Computed values

1. monoclinic W₃La₂O₁₂ (No. 15), Fe_W center (4-fold site), 1 in every 6 substituted: HSE06 calculated widest band gap in the vicinity of the Fermi level 3.352 eV, calculated energy of the lowest unoccupied state relative to the highest occupied state 3.352 eV, total spin moment ms of the cell 2 Bohr magnetons, largest atomic spin magnetic moment 1.450 Bohr magnetons
2. monoclinic MgSc₂CSn (No. 10), Zn_Mg center, 1 in every 6 substituted: HSE06 average DOS within approximately ±0.4 eV of the Fermi level 0.100 states/eV per atom
3. orthorhombic MnGeN₂ (No. 33): SOGGA11 largest atomic spin magnetic moment 4.050 Bohr magnetons; vs experiment: ordered moment = 3.5 μB (for Mn, 298 K)
4. tetragonal CaSrSb (No. 139), Pb_Sb center, 1 in every 10 substituted: vdW-DF-cx total spin moment ms of the cell 1.001 Bohr magnetons, largest atomic spin magnetic moment 0.026 Bohr magnetons
5. tetragonal InAuNi₂ (No. 123), neutral Vac_Ni center, 32-atom simulation cell: rMS-RPBEl (remark: doubtful: the average over energy may be far from the value at the Fermi level itself, and can even change the other way) average DOS within approximately ±0.4 eV of the Fermi level 0.609 states/eV per atom
6. hexagonal Ga₂FeZr₆ (No. 189): PET-OMat-S (machine-learned potential) formation energy from the elements -0.38 eV atom⁻¹
7. rhombohedral HgSbAs (112̄0) (No. 160), t_film = 9.7 Å: HSE06 calculated energy gap 0.60 eV
8. orthorhombic ZnMgO₂ (No. 26), neutral Vac_Mg center (site 1 of 2), 32-site supercell, all Δμ = 0 relative to the elemental phases: HSE06 (remark: doubtful: it includes the strain energy of another functional's geometry) E_form 9.23 eV
9. rhombohedral TaAgCl₆ (No. 148), Au_Ag center, 1 in every 4 substituted: r²SCAN cell parameter a 6.299 Å, unit cell dimension c 17.36 Å, average distance from the impurity site to the 6 nearest atoms 2.718 Å, volume change per atom -0.332 %
10. trigonal HgNaCsF₆ (No. 149), neutral Vac_F center, 27-atom simulation cell: PBEsol mean radial displacement of the defect's first coordination shell (positive outward) 0.383 Å, largest displacement of a host atom 1.075 Å
11. RbCdIrCl6 (P312), (11-20) surface, 13.0 Å film: TASK ionisation energy 6.50 eV
12. monoclinic Ba₄SbBr₅ (No. 12): HSE06 cell volume per atom 41.1 Å³ per atom